DFT results

When Sc2Rh3Au3 (P4mm) is calculated with r²SCAN, the surface energy of the most stable facet and termination is 1.26 J/m² and the WF of the most easily formed facet in its most stable termination is 4.55 eV.

When hexagonal Zr-In-Pb compound Zr<sub>5</sub>InPb<sub>3</sub> (P6<sub>3</sub>/mcm) is calculated with r²SCAN, the surface energy of the most stable facet and termination is 0.83 J/m² and the WF of the most easily formed facet in its most stable termination is 4.41 eV.

When TiP-type HfAs (P6<sub>3</sub>/mmc) is calculated with r²SCAN, the surface energy of the most stable facet and termination is 1.07 J/m² and the WF of the most easily formed facet in its most stable termination is 4.88 eV.

When tetragonal platinum tin antimonide (Pt<sub>7</sub>SnSb<sub>2</sub>) (I4/mmm) is calculated with r²SCAN, the surface energy of the most stable facet and termination is 0.12 J/m² and the WF of the most easily formed facet in its most stable termination is 4.42 eV.

We ran r²SCAN on Zr4Al3C6 (P63/mmc) and found that its surface energy of the most stable facet and termination is 1.75 J/m².

When TaNb (Cmmm) is calculated with r²SCAN, the surface energy of the most stable facet and termination is 2.16 J/m² and the WF of the most easily formed facet in its most stable termination is 4.60 eV.

When tetragonal Mn-Fe-Sn compound MnFeSn<sub>4</sub> (I422) is calculated with r²SCAN, the surface energy of the most stable facet and termination is 0.56 J/m² and the WF of the most easily formed facet in its most stable termination is 4.47 eV.

When hexagonal Fe-In-Sn compound Fe<sub>3</sub>InSn<sub>2</sub> (P6/mmm) is calculated with r²SCAN, the surface energy of the most stable facet and termination is 0.44 J/m² and the WF of the most easily formed facet in its most stable termination is 4.56 eV.

When Pd3Te2 (Cmcm) is calculated with r²SCAN, the surface energy of the most stable facet and termination is 0.41 J/m² and the WF of the most easily formed facet in its most stable termination is 4.67 eV.

We ran r²SCAN on monoclinic hafnium niobium silicide (Hf<sub>2</sub>Nb<sub>3</sub>Si<sub>4</sub>) (P2<sub>1</sub>/c) and found that its surface energy of the most stable facet and termination is 2.00 J/m² and its WF of the most easily formed facet in its most stable termination is 4.75 eV.

When orthorhombic hafnium platinum silicide (HfPtSi) (Pnma) is calculated with r²SCAN, the surface energy of the most stable facet and termination is 1.86 J/m² and the WF of the most easily formed facet in its most stable termination is 4.41 eV.

When trigonal Pd-Au-Sn compound PdAuSn<sub>2</sub> (P-3m1) is calculated with r²SCAN, the surface energy of the most stable facet and termination is 0.79 J/m² and the WF of the most easily formed facet in its most stable termination is 4.24 eV.

We ran r²SCAN on triclinic hafnium nitride (Hf<sub>11</sub>N<sub>12</sub>) (P-1) and found that its surface energy of the most stable facet and termination is 1.47 J/m² and its WF of the most easily formed facet in its most stable termination is 2.22 eV.

We ran r²SCAN on monoclinic Ba-Ca-Ag compound BaCaAg (P2<sub>1</sub>/c) and found that its surface energy of the most stable facet and termination is 0.35 J/m² and its WF of the most easily formed facet in its most stable termination is 2.34 eV.

We ran r2SCAN+rVV10 on Zr3AsTe3 (P3m1) and found that its surface energy of the most stable facet and termination is 0.87 J/m² and its WF of the most easily formed facet in its most stable termination is 4.87 eV.

We ran r²SCAN on orthorhombic Nb-Ga-Al compound Nb<sub>12</sub>GaAl<sub>3</sub> (Pmmm) and found that its surface energy of the most stable facet and termination is 2.02 J/m² and its WF of the most easily formed facet in its most stable termination is 4.24 eV.

We ran r²SCAN on hexagonal zirconium zinc telluride (Zr<sub>6</sub>ZnTe<sub>2</sub>) (P-62m) and found that its surface energy of the most stable facet and termination is 0.70 J/m² and its WF of the most easily formed facet in its most stable termination is 4.83 eV.

We ran r²SCAN on hexagonal Zr<sub>5</sub>Sb<sub>3</sub>O (P6<sub>3</sub>/mcm) and found that its surface energy of the most stable facet and termination is 0.46 J/m² and its WF of the most easily formed facet in its most stable termination is 3.89 eV.

When monoclinic La-Al-Sn compound La<sub>3</sub>AlSn<sub>3</sub> (C2/m) is calculated with r²SCAN, the surface energy of the most stable facet and termination is 0.65 J/m².

We ran r²SCAN on Zr5Ge3C (P63/mcm) and found that its surface energy of the most stable facet and termination is 1.74 J/m² and its WF of the most easily formed facet in its most stable termination is 4.34 eV.

When tetragonal bismuth indium telluride (BiIn<sub>3</sub>Te<sub>4</sub>) (I4/mmm) is calculated with r2SCAN+rVV10, the surface energy of the most stable facet and termination is 0.33 J/m² and the WF of the most easily formed facet in its most stable termination is 4.55 eV.

We ran r²SCAN on orthorhombic Y<sub>5</sub>Ge<sub>2</sub>Sb<sub>2</sub> (Cmce) and found that its surface energy of the most stable facet and termination is 0.73 J/m² and its WF of the most easily formed facet in its most stable termination is 4.11 eV.

We ran r²SCAN on Ta<sub>3</sub>AlC<sub>2</sub> MAX phase and found that its surface energy of the most stable facet and termination is 2.28 J/m² and its WF of the most easily formed facet in its most stable termination is 3.88 eV.

When monoclinic lithium technetium arsenide (LiTc<sub>3</sub>As<sub>2</sub>) (C2/m) is calculated with r²SCAN, the surface energy of the most stable facet and termination is 0.29 J/m².

We ran r2SCAN+rVV10 on tetragonal La-Pd-In compound La<sub>2</sub>Pd<sub>2</sub>In (P4/mbm) and found that its surface energy of the most stable facet and termination is 1.04 J/m² and its WF of the most easily formed facet in its most stable termination is 2.87 eV.

When cubic Au-Hg compound Au<sub>7</sub>Hg (Fm-3m) is calculated with r2SCAN+rVV10, the surface energy of the most stable facet and termination is 0.79 J/m² and the WF of the most easily formed facet in its most stable termination is 4.40 eV.

We ran r2SCAN+rVV10 on orthorhombic Ba-Bi compound Ba<sub>2</sub>Bi<sub>3</sub> (Immm) and found that its surface energy of the most stable facet and termination is 0.49 J/m² and its WF of the most easily formed facet in its most stable termination is 3.23 eV.

We ran r²SCAN on CaMgNi4 (F-43m) and found that its surface energy of the most stable facet and termination is 0.67 J/m² and its WF of the most easily formed facet in its most stable termination is 2.94 eV.

When orthorhombic Sc<sub>5</sub>Sb<sub>4</sub>Te (Immm) is calculated with r2SCAN+rVV10, the surface energy of the most stable facet and termination is 0.69 J/m² and the WF of the most easily formed facet in its most stable termination is 3.93 eV.

When YZrB4 (Pmmm) is calculated with r²SCAN, the surface energy of the most stable facet and termination is 1.57 J/m² and the WF of the most easily formed facet in its most stable termination is 3.21 eV.

When hexagonal manganese nitride (Mn<sub>3</sub>N) (P6<sub>3</sub>22) is calculated with r2SCAN+rVV10, the surface energy of the most stable facet and termination is 1.81 J/m² and the WF of the most easily formed facet in its most stable termination is 3.50 eV.

When cubic Zr-Ga compound Zr<sub>3</sub>Ga (Pm-3m) is calculated with r²SCAN, the surface energy of the most stable facet and termination is 1.65 J/m² and the WF of the most easily formed facet in its most stable termination is 3.68 eV.